Simulation summary

When a shorted capacitor of tetragonal (P4mm) PbZr0.5Ti0.5O3 (001) between TiC(001) electrodes (16 cation planes thick, ending in (Zr,Ti)O2 below and PbO above, ordered alloy, rock-salt TiC strained to fit the film, abrupt single-domain model, polarized away from the top interface, at the interface that the polarization points toward) is calculated with r2SCAN+rVV10 (remark: not checked against measurements; the electrode is strained by up to 7.7%), the number of contacts from film Ti to electrode C, normalized by interface area is 3.1 per nm², the closest Ti(film)···C(electrode) contact is 2.00 Å, the mean contact distance between the film's titanium and the electrode's carbon atoms is 2.00 Å, the number of contacts from film Zr to electrode C, normalized by interface area is 3.1 per nm², the closest Zr(film)···C(electrode) contact is 2.18 Å and the mean contact distance between the film's zirconium and the electrode's carbon atoms is 2.18 Å.